When an O atom (bonded to 4 In; 3.76 Å from the defect) at an O vacancy (charge 0; the missing O was bonded to 3 In; nearest metals In at 1.9 Å, In at 2.0 Å, In at 2.5 Å, Zn at 3.0 Å and Zn at 3.1 Å) in amorphous In-Zn-O with In:Zn = 2:1 is calculated with LAK on r²SCAN geometries (remark: such values missed their lab check; a learned potential made the glass), the electric quadrupole coupling constant C_Q of the O-17 nucleus is 2.55 MHz.
When an O atom (bonded to 1 In, 1 Ga and 1 Zn; 3.26 Å from the defect) at an O vacancy holding two H (charge +2; as one H on metal and a hydroxyl; the missing O was bonded to 1 In, 1 Ga and 1 Zn; nearest metals Ga at 2.1 Å, Zn at 2.2 Å, In at 2.7 Å, Ga at 2.8 Å and Zn at 3.1 Å) in amorphous In-Ga-Zn oxide (In:Ga:Zn = 1:4:1) is calculated with LAK on r²SCAN geometries (remark: such values missed their lab check; a learned potential made the glass), the electric quadrupole coupling constant C_Q of the O-17 nucleus is 4.64 MHz.
When an O atom (bonded to 2 Ga and 1 Zn; 3.47 Å from the defect) at an O vacancy (charge +2; the missing O was bonded to 2 Ga and 1 Zn; nearest metals Ga at 2.0 Å, Ga at 2.3 Å, Zn at 2.5 Å, Ga at 3.1 Å and Ga at 3.4 Å) in amorphous Ga-Zn-O with Ga:Zn = 2:1 is calculated with LAK on r²SCAN geometries (remark: such values missed their lab check; a learned potential made the glass; includes a lasting rearrangement of the glass), the electric quadrupole coupling constant C_Q of the O-17 nucleus is -4.07 MHz.
We ran r2SCAN on an O atom (bonded to 3 Ga; 2.63 Å from the defect) at interstitial H (charge -1; as H on metal; nearest metals Ga at 1.6 Å, Ga at 2.3 Å, Ga at 2.8 Å, Ga at 2.9 Å and Zn at 3.0 Å) in amorphous Ga-Zn-O with Ga:Zn = 5:1 (remark: such values missed their lab check; a learned potential made the glass; usually not the lowest form at this charge) and found that its electric quadrupole coupling constant C_Q of the O-17 nucleus is 4.52 MHz and its η (EFG) is 0.45.
We ran HSE06 on r²SCAN geometries on an O atom (bonded to 3 In and 1 Zn; 2.95 Å from the defect) at interstitial H (charge -1; as a hydroxyl; nearest metals Zn at 2.3 Å, Zn at 2.5 Å, In at 2.6 Å, In at 2.6 Å and In at 2.8 Å) in amorphous In-Zn-O with In:Zn = 1:2 (remark: such values missed their lab check; a learned potential made the glass; it may ionize in a larger cell; metals trap two of the electrons, and in HSE06 such forms are almost never as stable as charge +1; includes a lasting rearrangement of the glass) and found that its electric quadrupole coupling constant C_Q of the O-17 nucleus is 1.61 MHz.
We ran LAK on r²SCAN geometries on an O atom (bonded to 1 Ga and 2 Zn; 3.68 Å from the defect) at an O vacancy holding one H (charge -1; as H on metal; the missing O was bonded to 1 Ga and 3 Zn; nearest metals Zn at 1.7 Å, Ga at 1.7 Å, Zn at 1.8 Å, Zn at 2.1 Å and Zn at 3.7 Å) in amorphous Ga-Zn-O with Ga:Zn = 1:1 (remark: such values missed their lab check; a learned potential made the glass; it may ionize in a larger cell; metals trap two of the electrons; the sign means little, as η is near 1) and found that its electric quadrupole coupling constant C_Q of the O-17 nucleus is 3.67 MHz.
We ran LAK on r²SCAN geometries on an O atom (bonded to 3 Ga; 2.70 Å from the defect) at an O vacancy holding one H (charge +1; as H on metal; the missing O was bonded to 3 Ga; nearest metals Ga at 1.9 Å, Ga at 2.2 Å, Ga at 2.5 Å, Ga at 3.4 Å and Ga at 3.4 Å) in amorphous In-Ga-O with In:Ga = 1:5 (remark: such values missed their lab check; a learned potential made the glass; includes a lasting rearrangement of the glass) and found that its electric quadrupole coupling constant C_Q of the O-17 nucleus is 5.19 MHz.
When an O atom (bonded to 3 In and 1 Ga; 3.89 Å from the defect) at interstitial H (charge +1; as a hydroxyl; nearest metals Ga at 2.2 Å, Ga at 2.5 Å, In at 2.7 Å, In at 2.8 Å and Ga at 2.8 Å) in amorphous In-Ga-O with In:Ga = 2:1 is calculated with r2SCAN (remark: such values missed their lab check; a learned potential made the glass), the electric quadrupole coupling constant C_Q of the O-17 nucleus is -3.59 MHz and the η (EFG) is 0.64.
When an O atom (bonded to 3 Ga; 3.57 Å from the defect) at interstitial H (charge +1; as a hydroxyl; nearest metals Ga at 2.3 Å, Ga at 2.4 Å, In at 2.8 Å, Ga at 3.0 Å and Ga at 3.0 Å) in amorphous In-Ga-O with In:Ga = 1:2 is calculated with r2SCAN (remark: such values missed their lab check; a learned potential made the glass), the electric quadrupole coupling constant C_Q of the O-17 nucleus is 5.34 MHz and the η (EFG) is 0.46.
We ran r2SCAN on an O atom (bonded to 2 In and 1 Ga; 3.71 Å from the defect) at interstitial H (charge -1; as H on metal; nearest metals Zn at 1.7 Å, In at 1.8 Å, In at 2.6 Å, In at 3.3 Å and Ga at 3.7 Å) in amorphous In-Ga-Zn oxide (In:Ga:Zn = 3:2:1) (remark: such values missed their lab check; a learned potential made the glass; usually not the lowest form at this charge) and found that its electric quadrupole coupling constant C_Q of the O-17 nucleus is 5.83 MHz and its η (EFG) is 0.14.
We ran r²SCAN with semicore states on an O atom (bonded to 2 In and 2 Ga at 1.88 to 2.35 Å) in amorphous In-Ga-O with In:Ga = 1:1 (defect-free, quenched sample 6) (remark: such values missed their lab check; a learned potential made the glass) and found that its electric quadrupole coupling constant C_Q of the O-17 nucleus is -2.12 MHz.
We ran r²SCAN with semicore states on an O atom (bonded to 4 Zn at 1.92 to 2.12 Å) in amorphous Ga-Zn-O with Ga:Zn = 1:5 (defect-free, quenched sample 5) (remark: such values missed their lab check; a learned potential made the glass) and found that its electric quadrupole coupling constant C_Q of the O-17 nucleus is -1.81 MHz.
When an O atom (bonded to 3 In, 1 Ga and 1 Zn at 2.09 to 2.29 Å) in In-Ga-Zn oxide (amorphous, 3:1:1 metal atomic ratio) (defect-free, quenched sample 7) is calculated with r²SCAN with semicore states (remark: such values missed their lab check; a learned potential made the glass), the electric quadrupole coupling constant C_Q of the O-17 nucleus is 1.40 MHz.